| Formula | Space group | Case | Method | Remark | Intrinsic resistivity at 300 K [uOhm cm] | measured |
|---|---|---|---|---|---|---|
| LaHfRh$_{2}$ | P4/mmm | - | r²SCAN | - | 54.1 | - |
| Ir$_{2}$Pt | Immm | - | r²SCAN | - | 9.0 | - |
| BaZnCuSi | R3m | - | GGA-PBEsol | - | 52.0 | - |
| Hf$_{4}$SnC$_{2}$As | P$\bar{6}$m2 | - | r²SCAN | - | 18.6 | - |
| ZrNiAl | P63/mmc | - | r²SCAN | - | 31.4 | - |
| HfAl$_{2}$Si | I4/mmm | - | GGA-PBEsol | - | 19.9 | - |
| HfZr2Al | P4/mmm | - | r²SCAN | - | 37.2 | - |
| SrNi2Zn3 | P6/mmm | - | GGA-PBEsol | - | 13.6 | - |
| ScY$_{3}$Ag$_{2}$ | P4/mmm | - | GGA-PBEsol | - | 48.8 | - |
| TiWAl | I4mm | - | GGA-PBEsol | doubtful | 86.3 | - |
| NbV$_{2}$Mo | F$\bar{4}$3m | - | GGA-PBEsol | - | 14.8 | - |
| L12 TiAl$_{3}$ | Pm$\bar{3}$m | - | GGA-PBEsol | - | 10.9 | TiAl3 (phase not stated): resistivity = 16.5 μΩ cm (fused sample) |
| ZrZn | Pm$\bar{3}$m | - | GGA-PBEsol | doubtful | 30.3 | - |
| IrB | Cmcm | on the lattice of NiB | r²SCAN | - | 18.4 | - |
| SrLaPd2 | P4/mmm | - | GGA-PBEsol | - | 18.4 | - |
| RuPdCuGa | Pmmm | - | GGA-PBEsol | - | 16.3 | - |
| Pt2MgGa | P4/mmm | - | r²SCAN | - | 6.1 | - |
| HfTiCN | R3m | with the lattice vectors of VTiCN | r²SCAN | - | 7.3 | - |
| Mg2TiAl | P4/mmm | on the lattice of Mg2TiSn | r²SCAN | - | 19.3 | - |
| Ru7Pt | Fmm2 | - | r²SCAN | - | 11.8 | - |
| Zr$_{2}$MoAu | P4/mmm | - | r²SCAN | - | 27.9 | - |
| Sc$_{2}$SnN | R$\bar{3}$m | - | GGA-PBEsol | - | 13.4 | - |
| Ru7Cu | Fm-3m | - | r²SCAN | - | 27.9 | - |
| HfAg | Pmma | - | GGA-PBEsol | - | 28.5 | - |
| Hf$_{3}$ZrTi$_{2}$N$_{6}$ | P$\bar{6}$m2 | - | r²SCAN | - | 23.7 | - |
| VNbW$_{2}$C$_{2}$ | Pm | - | r²SCAN | - | 14.1 | - |
| YZn$_{2}$Al$_{2}$ | I4/mmm | - | GGA-PBEsol | - | 12.3 | - |
| Hf$_{4}$Al$_{2}$CN | P$\bar{3}$m1 | - | r²SCAN | - | 24.8 | - |
| SrCu$_{2}$P$_{4}$ | I4/mmm | - | GGA-PBEsol | - | 68.4 | - |
| Cu$_{7}$Ga | Fm$\bar{3}$m | - | r²SCAN | - | 3.7 | - |
| Ru2B3 | P63/mmc | - | GGA-PBEsol | - | 5.3 | - |
| Ba$_{2}$ZrNbO$_{6}$ | Fm$\bar{3}$m | - | r²SCAN | - | 16.8 | - |